First-principles data

Task: estimate the SOGGA result for Hf$_{2}$Pt$_{2}$Se$_{3}$Te$_{5}$ (space group P1, #1).
Answer: density of states within about 0.4 eV of the Fermi level 0.234 states/eV per atom

Q: What does HSE give for Sc$_{3}$Ag$_{2}$Ga$_{4}$ (001) (space group C2/m, #12) (14.5 Å film)?
A: The work function is 4.11 eV.